When the (100) surface of Zr2Al3 (space group Fdd2) (4.8 Å film) is calculated with DFT-LDA, the electron work function is 4.06 eV.

We ran DFT (PBEsol) on a (1 0 0)-oriented IrLa3 surface (space group Pnma) (11.0 Å thick film) and found that its electron work function is 3.02 eV.

When a (100) film of AlCu8 (approximately 8 Å thick, {110} in cubic notation, with nickel replacing the outermost copper) is calculated with HSEsol, the electron work function is 4.52 eV.

We ran hybrid DFT (HSE06) on a (11-20)-oriented NiRu3Mo2 surface (space group P-6m2) (8.2 Å thick film) (remark: doubtful) and found that its electron work function is 4.11 eV.

We ran optB86b-vdW+SOC on a (001) film of RhNb (thickness ~11 Å, V replacing the outermost Nb atoms) and found that its electron work function is 4.62 eV.

In experiments on Sb2Te3 (R-3m), the work function is 4.45 eV (bulk material value). When the (1 0 0) surface plane of Sb2Te3 (antimony tritelluride) (space group Fdd2) (9.9 Å thick film) is calculated with DFT (r2SCAN), the electron work function is 4.51 eV.

We ran hybrid DFT (HSE06) on a (1 0 0)-oriented InCu5 surface (space group Cmmm) (7.6 Å thick film) and found that its electron work function is 4.33 eV.

We ran DFT (PBEsol) on a (0 0 1)-oriented filled β-Mn-type Pd2Mo3N surface (10.2 Å thick film) and found that its electron work function is 4.46 eV.

We ran DFT-LDA on a (1 0 0)-oriented Au4Ba3 surface (space group Immm) (10.9 Å thick film) and found that its electron work function is 2.21 eV.

We ran vdW-DF-C09 on a (10-10)-oriented AlIrLu surface (space group P-62m) (6.0 Å thick film) and found that its electron work function is 3.20 eV.

We ran BEEF-vdW on a (11-20)-oriented YLa2O3 surface (space group P-3m1) (10.5 Å thick film) and found that its electron work function is 3.00 eV.

We ran DFT (PBEsol) on the (100) surface of TiCo2NiSi2 (space group Pmn21) (7.2 Å film) and found that its electron work function is 4.69 eV.

We ran DFT (r2SCAN) on a (10-10)-oriented GaCo3Ti2 surface (space group P-3m1) (3.5 Å thick film) (remark: doubtful) and found that its electron work function is 3.94 eV.

We ran DFT (PBEsol) on Br substituting for Se (next to 3 Ta) in a sheet of VTaCSe2 (5.56% Br) (remark: doubtful) and found that its electron work function is 4.59 eV.

When a (100) film of Ag2Pd5Sc (thickness ≈ 8 Å, indexed as {110} in the underlying tetragonal cell, Cu substituted for the outermost Ag) is calculated with DFT (PBEsol), the electron work function is 4.66 eV.

When the (100) surface of VCoPtPd (space group I-4m2) (5.6 Å film) is calculated with DFT (r2SCAN) (remark: doubtful), the electron work function is 4.53 eV.